Computed values

cesium lead tribromide in R-3c, rhombohedral, biaxially strained by -1.5% in the (0001) plane by hybrid DFT (HSE06) → a-axis length 8.329 Å, lattice constant c 20.55 Å, ρ_calc 4.679 g cm⁻³, average nearest-neighbor distance 3.128 Å, shortest center-to-vertex distance in the Pb coordination polyhedron 2.995 Å, distance from lead to the furthest atom in its first coordination sphere 2.995 Å; vs measured: unstrained CsPbBr3 (orthorhombic, Pnma): density = 4.86 g/cm³
MgPtPd2 in P4/mmm by hybrid DFT (HSE06) → average volume per atom 15.2 Å³/atom
MoSi2Ti in Immm, orthorhombic by DFT (PBEsol) (remark: without LO-TO splitting) → highest Γ-point phonon frequency 414 cm⁻¹
Al2B3N5 in Imm2, orthorhombic, at 6 GPa by DFT (PBEsol) → lowest ω_opt(Γ) (< 0 if imaginary) 244.8 cm⁻¹, mean κ_lat (T = 300 K) 121.1 W m⁻¹ K⁻¹, average lattice thermal conductivity of the isotopically pure crystal at 300 K 125.8 W m⁻¹ K⁻¹